Computed values

Within HSE06, Ca4BiO6 (space group R3) is found to have a calculated least direct gap of 2.01 eV and a calculated band gap with spin-orbit coupling of 1.70 eV. SbAs3O6 (space group P212121) was studied in HSE06, where its calculated least direct gap equals 3.59 eV.